Co₃CuAl₂ (P3m1), (112̄0) face, d_slab = 5.2 Å by DFT-r2SCAN (remark: doubtful) -> WF 4.23 eV
D022 VPd3 (I4/mmm), (100) surface, 3.8 Å film by v2-sregTM (remark: not the ground state) -> WF 4.89 eV
FePt₂Ni₈ (C2/m), (100) face, d_slab = 6.2 Å by DFT-HSE06 -> WF 4.69 eV
UVC₂ (Pnma), (100) face, d_slab = 8.3 Å by DFT-PBEsol -> WF 3.50 eV
NbPt₃Al₂ (P4/mmm), (110) face, d_slab = 8.0 Å by DFT-r2SCAN -> WF 4.68 eV
Mg₅Zn₄ (I4/mmm), (100) face, d_slab = 4.4 Å by DFT-PBEsol -> WF 3.72 eV
MgHf₂C (R3̄m), (112̄0) face, d_slab = 6.5 Å by TM -> WF 3.36 eV
potassium hexafluoroplatinate(V) (R3̄m), (112̄0) face, d_slab = 3.8 Å by SOGGA -> WF 7.86 eV